formula  space group  functional  remark  enthalpy of mixing ΔH$_{mix}$ from the I4/mmm end members Mg$_{3}$Al and Au$_{3}$Al [meV atom⁻¹]
AlAu$_{2}$Mg  I4/mmm, no. 139  PET-MAD-S 1.6 (machine-learned potential)  doubtful: the cell and its end members may not have kept one structure  -352.5